DFT results

1. Be₂Cs₃I₇ [P6₃]: HSE06 computed smallest valence-to-conduction band separation at the same k-point 4.06 eV, computed electronic band gap Eg with SOC included 3.78 eV
2. double perovskite Ba₂NbO₆Sc: HSE06 computed smallest valence-to-conduction band separation at the same k-point 4.23 eV
3. Tl2MgZrS4 [C2/c]: HSE06 computed smallest valence-to-conduction band separation at the same k-point 1.59 eV
4. libethenite-type HO₅PZn₂: HSE06 computed smallest valence-to-conduction band separation at the same k-point 5.43 eV
5. As₂Cs₃Na₃ [R3̄m]: r2SCAN+rVV10 computed smallest valence-to-conduction band separation at the same k-point 0.80 eV
6. Li₂NO₂V [C2/c]: HSE06 computed smallest valence-to-conduction band separation at the same k-point 2.77 eV
7. ORb₆Se₂ [P3̄m1]: HSE06+D3 computed smallest valence-to-conduction band separation at the same k-point 2.87 eV, volumetric mass density 4.16 g cm⁻³, energy above the lowest-energy combination of other phases -20 meV atom⁻¹
8. F₂OTi [P4/mmm]: HSE06 computed smallest valence-to-conduction band separation at the same k-point 3.79 eV